DFT results

At the r2SCAN level, fcc-Cu(111)/rs-TaN(111)/fcc-Cu(111) with an Ta-terminated, 3-atomic-layer TaN film (stack listed bottom to top, 13:9:13 surface unit cells, maximum strain 1.5%, twist between close-packed rows of successive crystals 14° then 14°, leads twinned) (remark: an idealized interface) shows a net Bader charge per area of the lower Cu of -4.4 e/nm², a net Bader charge per area of the TaN of 8.8 e/nm² and a net Bader charge per area of the upper Cu of -4.5 e/nm².